Computed values

reaction Ru(cymene)(chd)* → Ru(cyclo[CH2CHCHCHCHCH])(cymene)* + H* on Ru(0001) precovered with 5.7 NH per nm², 1.59 nm² cell, chd: 1,3-cyclohexadiene, cymene: p-cymene; rev-vdW-DF2; d(C–H) at the transition state for the bond being cleaved 1.60 Å; abs(ν_imag) at the TS, rigid slab 805 cm-1; q_ads(TS), net Bader charge -0.20 e; ZPE difference between transition state and initial state -0.21 eV
the reaction cyclo[CH2CH2CHCHCH]* → CpH* + H* on Si-terminated TaSi2(10-12); rev-vdW-DF2; d(C–H) at the transition state for the bond being cleaved 1.64 Å; abs(ν_imag) at the TS, rigid slab 928 cm-1; q_ads(TS), net Bader charge -0.75 e; ZPE difference between transition state and initial state -0.15 eV
CH₃CH* → CH₂CH* + H* on the Si-terminated tetragonal WSi₂(112) surface; rev-vdW-DF2; d(C–H) at the transition state for the bond being cleaved 1.67 Å; abs(ν_imag) at the TS, rigid slab 959 cm-1; q_ads(TS), net Bader charge -1.16 e; ZPE difference between transition state and initial state -0.16 eV
elementary step CH₃NCH₂* + * → CH₃NCH* + H* on Mo(110); rev-vdW-DF2; d(C–H) at the transition state for the bond being cleaved 1.55 Å; abs(ν_imag) at the TS, rigid slab 875 cm-1; q_ads(TS), net Bader charge -1.02 e; ZPE difference between transition state and initial state -0.12 eV
elementary step CHCHCHCHCHCH* + * → CHCHCHCHCHC* + H* on Rh(111); rev-vdW-DF2; d(C–H) at the transition state for the bond being cleaved 1.58 Å; abs(ν_imag) at the TS, rigid slab 787 cm-1; q_ads(TS), net Bader charge -0.53 e; ZPE difference between transition state and initial state -0.16 eV
CH₂C* dissociation to CHC* + H* on Ni-terminated δ-Ni₂Si(100) (cell axes ordered b < a < c); rev-vdW-DF2; d(C–H) at the transition state for the bond being cleaved 1.68 Å; abs(ν_imag) at the TS, rigid slab 653 cm-1; q_ads(TS), net Bader charge -0.51 e; ZPE difference between transition state and initial state -0.16 eV
elementary step CH₂C(O)CHO* + * → CH₂C(O)CO* + H* on Cu(111); rev-vdW-DF2; d(C–H) at the transition state for the bond being cleaved 1.71 Å; abs(ν_imag) at the TS, rigid slab 526 cm-1; q_ads(TS), net Bader charge -0.70 e; ZPE difference between transition state and initial state -0.20 eV
reaction CH3C(CH2)CH2* → tmm* + H* on Al-terminated RuAl(100), tmm: trimethylenemethane; rev-vdW-DF2; d(C–H) at the transition state for the bond being cleaved 1.55 Å; abs(ν_imag) at the TS, rigid slab 1230 cm-1; q_ads(TS), net Bader charge -1.42 e; ZPE difference between transition state and initial state -0.17 eV